First-principles data

[r²SCAN] a-InGaZnO (In:Ga:Zn = 1:4:1), O atom (bonded to 1 Ga and 2 Zn; to 2 Ga and 2 Zn without the defect; 1.75 Å from the defect) at an O vacancy (charge +2; the missing O was bonded to 2 Ga and 2 Zn; nearest metals Ga at 2.0 Å, Zn at 2.4 Å, Ga at 2.8 Å, Zn at 2.9 Å and Zn at 3.3 Å) (remark: not checked against measurements; a learned potential made the glass; without the cell's charged background, about 0.2 eV higher per unit of positive charge; with the core hole its sign may differ): ΔEB(O 1s, initial state) with respect to the pristine-film O average = 0.02 eV, initial-state chemical shift of the O 1s XPS binding energy from the same atom's defect-free value = 0.26 eV
[r²SCAN] hexagonal TaN in #189, B_i center, metastable kick-out configuration, B on an N site with that N pushed out, coordinated by 1 N, N relaxed off-lattice, 0.29 Å from nearest ideal N site: shortest boron-nitrogen distance = 1.62 Å